Computed values

ordinary near-interfacial Si-Si bond in atomistic model 3 of SiO2 on a Si(001) substrate, 1.6 Å into the Si from interface 1, total charge 0, reaction: Si-Si + H2S → Si-SH + H-Si by HSE06 (remark: one path at one site in one model; an end point may not be fully relaxed; more than one step, with one saddle converged; not checked against measurements) => apparent reaction barrier measured from the isolated neutral site and gaseous H2S 3.16 eV
aqueous acid attack by H3O⁺ on cluster-modeled InN (In(NH2)2(NH3)-NHIn(NH2)2(NH3)) with hydrolytic In-N bond rupture, 3 further explicit waters, etchant at 1 mol/L, hydrolysis by r²SCAN-D4/SMD//B3LYP-D4 (remark: this method missed its lab check; the change with temperature is unreliable; the metal has fewer neighbors than in many solids, so may react far more easily than its film; the metal may hold too few waters; ωB97M-V's barriers on metals are below measured ones; forms with a further bridge, which can be much lower, were left out) => decadic logarithm of the Eyring–Polanyi rate per bond in s⁻¹ at 80 °C with etchant at 1 mol dm⁻³ 1.5, decadic logarithm of the Eyring–Polanyi rate per bond in s⁻¹ at 160 °C with etchant at 1 mol dm⁻³ 3.4
(2×1)-reconstructed Si0.5Ge0.5(100) surface with each dimer atom terminated by one hydrogen atom, etch step (*Ge)(*Si)SiF2 + HF(g) + H2O(g) → (*Ge)SiF3 + *SiH + H2O(g) (HF breaking the Si-Si back bond, with H2O as the proton's relay; once the site has reacted with 1 HF), at the Si that starts bonded to F at 1.60, F at 1.61, Si at 2.35 and Ge at 2.39 Å, whose 2.35 Å bond breaks, 1.22 nm² cell by HSE06-D3(BJ)//r²SCAN+rVV10 (remark: its k-points omit Γ, so the gap may be too wide; one random arrangement of the alloy) => calculated E_gap (thin slab, incl. surface states, before reaction) 2.11 eV, position of the slab's highest filled level prior to reaction, with the vacuum level set to zero -5.45 eV, energy of the lowest unoccupied state of the initial slab, referenced to vacuum -3.34 eV, calculated electronic gap of the thin slab model at the TS geometry, counting surface states 1.94 eV, calculated E_LUMO − E_HOMO of the reacted thin slab (surface states counted, any gas product removed) 2.21 eV, E_HOMO of the reacted slab (E_vac = 0, any gas product removed) -5.57 eV
alpha-quartz germania in P3_121, No. 152, F substituting for O, net spin 1 μB at charge 0 and 0 μB at charge -1, in a metastable form at charge 0 by r2SCAN (remark: one charge is never the lowest (negative U); it has rearranged away from the named sites; one vibration describes it poorly; from an extrapolated curve; such values missed their lab check) => dimensionless Huang–Rhys coupling constant S for the defect relaxing in charge state -1 from its charge 0 geometry 72
monoclinic HfO2 in P21/c, Mg on Hf's site, charge +1, 1 unpaired electron, no free-carrier scattering, 1e20 defects/cm³ by r²SCAN + T-matrix and Boltzmann transport (remark: this method missed its lab check on dopants that give free carriers; leaves out scattering by the defect's spin or reorientation; the host's anharmonic force constants fit less well than usual; rough, as a distortion around the defect is nearly unstable) => average phonon-defect scattering rate at 1.5 THz due to the mass difference only 0.75 ns⁻¹, average phonon-defect scattering rate at 2 THz due to the mass difference only 2.3 ns⁻¹, average phonon-defect scattering rate at 3 THz due to the mass difference only 13 ns⁻¹, average phonon-defect scattering rate at 4 THz due to the mass difference only 38 ns⁻¹, average phonon-defect scattering rate at 6 THz due to the mass difference only 51 ns⁻¹, average phonon-defect scattering rate at 8 THz due to the mass difference only 18 ns⁻¹
unsupported (001) nanosheet comprising 6 cationic layers of orthorhombic Pca21-ZrO2, polar axis c, 1×2 cell, with 2 × (OH⁻ added on the positive face and H⁺ added on the negative face), doped with 2 Ga for Zr and 1 O vacancy per 53 Å² cell, dopants in the outermost cation layer at the polarization's positive face by r²SCAN on r²SCAN+rVV10 geometries (remark: not checked against measurements; includes a lasting rearrangement of the host) => Ga solution energy with β-Ga2O3 as the Ga source and monoclinic ZrO2 as the sink 0.151 eV per Ga
sapphire (aluminum oxide), Zn substituting for Al, net spin 1 μB at charge 0 and 0 μB at charge -1 by DD-r²SCAN (remark: such values missed their lab check) => spectral width of the emission at T = 0 K (e⁻ capture, initial q = 0) 0.80 eV
Lu-substituted Pbca HfO2 (antipolar orthorhombic), Lu/(all cations) = 6.25%, compensating O vacancy site fraction = 1.56%, clamped to the polar phase's (111) plane at +2% biaxial strain, in its own lowest orientation, one quasi-random Hf30Lu2O63 cell by PBEsol (remark: not checked against measurements) => calculated band gap (counting any defect levels) 3.72 eV
beta-silicon nitride, Hf substituting for Si adjacent to a missing N atom, charge -2, spin 1/2, on the N site with 3 Si at a mean 1.74 Å, about Cs symmetry, nucleus: Si with 4 N at 1.71 to 1.75 Å, 5.2 Å from the atom with the most spin, mean of 2 alike by PBEsol on HSE06 geometries => local spin population from Voronoi analysis 0.003 electrons
atomic H adsorbed on Ru/Si-terminated CsCl-type RuSi(110) precovered with 6.2 CO per nm², 0.97 nm² cell by rev-vdW-DF2 (remark: this method missed its lab check on clean surfaces) => ΔE_form, H2(g) reference -0.20 eV, E_ads − E_ads(clean surface), positive if weaker 0.03 eV
GaP (gallium(III) phosphide), N substituting for P adjacent to S substituting for P, charge +1, Cs symmetry, local vibrational mode: the highest of 3 by HSE06 at r²SCAN's lattice => vibrational wavenumber in the harmonic approximation using a cell with 64 sites and a single k point 512 cm^-1
AlN (aluminum nitride), C substituting for N adjacent to Y substituting for Al, in its lowest form at each charge by HSE06 (remark: the pair may not be bound; not checked against measurements) => defect level E(0/-1) − Ev, hydrostatic strain with ΔV/V₀ = -1.5% 2.475 eV, defect level E(0/-1) − Ev, hydrostatic strain with ΔV/V₀ = +1.5% 2.446 eV, defect level E(0/-1) − Ev, (001) biaxial strain of -2% 2.737 eV, defect level E(0/-1) − Ev, (001) biaxial strain of +2% 2.201 eV, (0/-1) charge transition level above the VBM at -1% strain under uniaxial stress along [100], most favorable defect orientation 2.512 eV, (0/-1) charge transition level above the VBM at +1% strain under uniaxial stress along [100], most favorable defect orientation 2.412 eV
Si2CN4 (silicon carbodiimide nitride) in Aea2, No. 41, Hf substituting for C by DD-RSH-CAM (remark: this charge state isn't settled) => shortest Hf–N bond length, q = -2 1.89 Å, displacement of Hf from the lattice site in charge state -2 1.71 Å, shortest Hf–N bond length, q = -4 1.90 Å, displacement of Hf from the lattice site in charge state -4 1.25 Å
GaAs (gallium(III) arsenide), Be substituting for Ga adjacent to a missing As atom, net spin 1 μB at charge -1 and 0 μB at charge -2 by HSE06 + one-dimensional multiphonon theory (remark: one charge is never the lowest (negative U); the pair isn't bound at some charges; one vibration describes it poorly; such values missed their lab check badly, and real capture can be far faster) => electron trapping cross-section at 300 K, direct multiphonon mechanism, trap charge -1 before capture 1.9e-16 cm², electron trapping cross-section at 150 K, direct multiphonon mechanism, trap charge -1 before capture 3.3e-17 cm², electron trapping cross-section at 450 K, direct multiphonon mechanism, trap charge -1 before capture 3.1e-16 cm², electron capture coefficient Cn at 300 K by direct multiphonon capture, initial charge state -1 9.2e-09 cm³/s, local Arrhenius activation energy of the electron-capture cross-section σn at about 300 K, trap charge -1 before capture 0.04 eV
In-Ga-Zn oxide (amorphous, 1:2:1 metal atomic ratio), Ga atom (bonded to 4 O; 3.11 Å from the defect) (the higher in coupling of 2 such) at interstitial H (charge -1; as H on metal; nearest metals In at 1.7 Å, Ga at 2.5 Å, Ga at 3.1 Å, Ga at 3.1 Å and In at 3.2 Å) by HSE06 on r²SCAN geometries (remark: such values missed their lab check; a learned potential made the glass; usually not the lowest form at this charge) => gallium-71 quadrupolar coupling C_Q 18.9 MHz
In-Ga-Zn oxide (amorphous, 2:1:3 metal atomic ratio), In atom (neighbours O at 2.08, 2.09, 2.11, 2.19 and 2.21 Å; nearest metal Zn at 2.94 Å), defect-free, quenched sample 7 by r2SCAN (remark: not checked against measurements; a learned potential made the glass) => initial-state chemical shift of the In 1s binding energy from its mean in the defect-free film -0.32 eV
In-Ga-Zn oxide (amorphous, 1:3:6 metal atomic ratio), Ga atom (bonded to 4 O; 3.35 Å from the defect) at an O vacancy (charge 0; the missing O was bonded to 2 Ga and 1 Zn; nearest metals Ga at 1.5 Å, Ga at 1.6 Å, Zn at 2.4 Å, Ga at 3.3 Å and Zn at 3.5 Å) by r2SCAN (remark: not checked against measurements; a learned potential made the glass; with the core hole its sign may differ) => initial-state chemical shift of the Ga 1s binding energy from its mean in the defect-free film 0.67 eV, defect-induced initial-state shift in the Ga 1s binding energy of the same atom 0.12 eV
oxidation of the germanium model compound GeH2(OH)–GeH3 at its Ge–Ge bond by the ClO⁻ anion in water, 3 further explicit waters, etchant at 1 mol/L, multistep oxidation by r²SCAN-D4/SMD//B3LYP-D4 (remark: this method missed its lab check; only the oxidant's O transfer was searched, and its Cl transfer may be much faster; ωB97M-V's barriers for Ge and SiGe are far above those from measured etch rates) => Gibbs free energy barrier at 25 °C (largest rise from the reactants or any preceding minimum) 50.9 kJ/mol, decadic logarithm of the Eyring–Polanyi rate per bond in s⁻¹ at 25 °C with etchant at 1 mol dm⁻³ 3.9
baddeleyite (zirconium dioxide), Si substituting for Zr adjacent to Sr substituting for Zr, charge -1, spin 1/2, about C1 symmetry, nucleus: Zr with 7 O at 2.08 to 2.27 Å, 2.27 Å from the atom with the most spin by PBEsol on HSE06 geometries (remark: this charge is never the stable one; the isotropic part is numerically unsure by about 3 MHz; the isotropic part lacks core polarization) => ⁹¹Zr isotropic hyperfine coupling constant 9.00 MHz
amorphous InGaO_x (In/Ga = 3/1), Ga atom (bonded to 5 O; to 6 O without the defect; 2.13 Å from the defect) at an O vacancy (charge 0; the missing O was bonded to 2 In and 1 Ga; nearest metals In at 1.9 Å, In at 2.1 Å, Ga at 2.1 Å, In at 3.4 Å and In at 3.5 Å) by r2SCAN (remark: not checked against measurements; a learned potential made the glass; it may ionize in a larger cell; with the core hole its sign may differ) => initial-state chemical shift of the Ga 1s binding energy from its mean in the defect-free film 0.22 eV, defect-induced initial-state shift in the Ga 1s binding energy of the same atom 0.49 eV
tetragonal polymorph of Hf0.75Zr0.25O2 (P42/nmc) with titanium replacing 6.25% of the host cations, stress-free, one quasi-random Hf23Zr7Ti2O64 cell by r²SCAN+rVV10 (remark: the tetragonal cell is distorted, and is tetragonal only on average; the cell is held, and may deform if free) => effective phonon frequency of the polar modes 187 cm^-1
Pr-substituted Pbca ZrO2 (antipolar orthorhombic), Pr/(all cations) = 12.5%, compensating O vacancy site fraction = 3.12%, stress-free, one quasi-random Zr28Pr4O62 cell by r2SCAN (remark: not checked against measurements; 4f levels left out) => calculated band gap (counting any defect levels) 4.10 eV
hydroxylated wurtzite ZnO(0001), with 5.6 bridging OH per nm², surface Zn atom (bonded to 5 O; 1.2 Å below the adsorbate-free surface's top heavy atom; one of 2 alike) beside intact adsorbed iPrOH, coverage 0.92 per nm² by HSE06 ΔSCF on r²SCAN+rVV10 geometries (remark: the slab has an unscreened polarization field; the slab's own field lowers the top's lines by roughly 0.2 eV against the substrate's; its calibration, in a metal, may not carry over; at best metastable, as a reacted form is lower; a bond of the surface opens) => EB(Zn 2p3/2) (adsorbate-free surface E_vac = 0, calibrated to one experimental line) 1024.11 eV
amorphous In-Ga oxide (In:Ga = 1:2), O atom (bonded to 3 Ga; 3.55 Å from the defect) at an O vacancy (charge 0; the missing O was bonded to 2 In and 2 Ga; nearest metals Ga at 1.5 Å, In at 1.8 Å, In at 2.2 Å, Ga at 2.5 Å and Ga at 3.7 Å) by HSE06 on r²SCAN geometries (remark: such values missed their lab check; a learned potential made the glass) => electric quadrupole coupling constant C_Q of the O-17 nucleus 6.25 MHz